Simulation summary

[GFN1-xTB (tight binding)] monoclinic Si4C2SnGe (#6) (remark: doubtful: the gap is so narrow that the bands may be inverted): direction-averaged hole mass m_h (harmonic mean) = 0.464 m_0
[r2SCAN+D3(BJ)] MnS2 (P-1) (remark: doubtful): direction-averaged hole mass m_h (harmonic mean) = 1.247 m_0
[DFT (PBE)] cubic Mg3ZnTe4 (#215): direction-averaged hole mass m_h (harmonic mean) = 0.347 m_0, maximum phonon frequency at Γ (simulation cell) = 265.1 cm-1, mixing energy relative to ZnTe and MgTe in the F-43m structure = 11.23 meV atom⁻¹
[DFT (PBE)] monoclinic Mg2GeSiN4 (#7): direction-averaged hole mass m_h (harmonic mean) = 1.579 m_0
[SCAN] monoclinic AlGaHfMoO8 (#8) (remark: doubtful): direction-averaged hole mass m_h (harmonic mean) = 6.092 m_0
[DFT (PBEsol)] orthorhombic WMoO6 (#35) (remark: doubtful): direction-averaged hole mass m_h (harmonic mean) = 1.702 m_0
[PBE+D3(BJ)] tetragonal LiO4I (#88), ultrathin sheet, thickness of 3 layers (remark: doubtful): direction-averaged hole mass m_h (harmonic mean) = 6.789 m_0
[PBE+D3(BJ)] Mo2S3Se (C2/m), sheet, 1 layer: direction-averaged hole mass m_h (harmonic mean) = 0.613 m_0
[r2SCAN+rVV10] rhombohedral SnGeSeTe (#160) (remark: doubtful: the gap is so narrow that the bands may be inverted): direction-averaged hole mass m_h (harmonic mean) = 0.080 m_0
[PBE+D3(BJ)] triclinic Cd6ZnHgSe8 (#1): direction-averaged hole mass m_h (harmonic mean) = 0.145 m_0
[DFT (PBE)] Na2TaNbO6 (R3) (remark: doubtful): direction-averaged hole mass m_h (harmonic mean) = 2.545 m_0
[DFT (PBEsol)] Sr3CaZn2N4 (Amm2) (remark: doubtful): direction-averaged hole mass m_h (harmonic mean) = 0.764 m_0
[mBJ] trigonal Mg3ZnGe2O8 (#164) (remark: doubtful): direction-averaged hole mass m_h (harmonic mean) = 1.950 m_0
[DFT (PBE)] orthorhombic SbAsTa2O8 (#34): direction-averaged hole mass m_h (harmonic mean) = 3.245 m_0
[r2SCAN+D3(BJ)-ATM] HfZrGeTiO8 (I-4): direction-averaged hole mass m_h (harmonic mean) = 1.820 m_0
[DFT (PBEsol)] Mg4Zn4Te7Se (Pm): direction-averaged hole mass m_h (harmonic mean) = 0.307 m_0
[non-SCC DFTB+LJ (tight binding)] r-BN (R3m), sheet, 2 layers: direction-averaged hole mass m_h (harmonic mean) = 0.655 m_0
[GFN1-xTB (tight binding)] B4PN3 (P-43m): direction-averaged hole mass m_h (harmonic mean) = 0.557 m_0, Voigt–Reuss–Hill shear modulus = 240.7 GPa, Young's modulus E in the Hill approximation = 566.7 GPa, maximum phonon frequency at Γ (simulation cell) = 1081 cm-1, mixing energy relative to BN and BP in the F-43m structure = 416.8 meV atom⁻¹
[r2SCAN+D3(BJ)] monoclinic Sb2S3 (#12) (remark: doubtful): direction-averaged hole mass m_h (harmonic mean) = 2.550 m_0
[DFT-LDA] trigonal MoSeTe (#164), ultrathin sheet, thickness of 3 layers: direction-averaged hole mass m_h (harmonic mean) = 0.798 m_0
[r2SCAN meta-GGA] monoclinic Ga2AlSbAs2 (#8): direction-averaged hole mass m_h (harmonic mean) = 0.137 m_0
[DFT (PBE)] rhombohedral MgSiO3 (#155) (remark: doubtful): direction-averaged hole mass m_h (harmonic mean) = 2.662 m_0
[DFT (PBE)] Mg2TiGeO6 (R3): direction-averaged hole mass m_h (harmonic mean) = 1.647 m_0, Voigt–Reuss–Hill shear modulus = 83.66 GPa, Young's modulus E in the Hill approximation = 214.2 GPa, maximum phonon frequency at Γ (simulation cell) = 677.9 cm-1, mixing energy relative to MgTiO3 and MgGeO3 in the R-3 structure = 24.61 meV atom⁻¹, ν (Hill average) = 0.280
[PBE+D3(BJ)] Mo2Se3Te (Pmc21): direction-averaged hole mass m_h (harmonic mean) = 1.078 m_0
[PBE+D3(BJ)] rhombohedral AgInGe2O6 (#148) (remark: doubtful): direction-averaged hole mass m_h (harmonic mean) = 2.527 m_0
[DFT (PBE)] anti-K2NiF4-type Ca4Bi2O: direction-averaged hole mass m_h (harmonic mean) = 0.179 m_0
[DFT (PBE)] trigonal MgZnSe2 (#156): direction-averaged hole mass m_h (harmonic mean) = 0.345 m_0, Voigt–Reuss–Hill shear modulus = 19.50 GPa, Young's modulus E in the Hill approximation = 51.72 GPa, C11 = 77.26 GPa, C12 = 38.30 GPa
[DFT (PBE)] CdMgZnO3 (Cm) (remark: doubtful): direction-averaged hole mass m_h (harmonic mean) = 0.660 m_0
[DFT (PBEsol)] rhombohedral Cd3ZnTeS3 (#160): direction-averaged hole mass m_h (harmonic mean) = 0.240 m_0, Voigt–Reuss–Hill shear modulus = 18.29 GPa, Young's modulus E in the Hill approximation = 49.67 GPa, maximum phonon frequency at Γ (simulation cell) = 275.1 cm-1, mixing energy relative to Cd3ZnTe4 and Cd3ZnS4 in the P-43m structure = 33.63 meV atom⁻¹, ν (Hill average) = 0.358
[DFT (PBEsol)] tetragonal HfZrSiGeO8 (#82) (remark: doubtful): direction-averaged hole mass m_h (harmonic mean) = 1.445 m_0
[PBE+D3(BJ)] orthorhombic Sb2Se3 (#62), ultrathin sheet, thickness of 3 layers: direction-averaged hole mass m_h (harmonic mean) = 0.374 m_0
[revPBE] monoclinic Si3GeO8 (#5): direction-averaged hole mass m_h (harmonic mean) = 2.362 m_0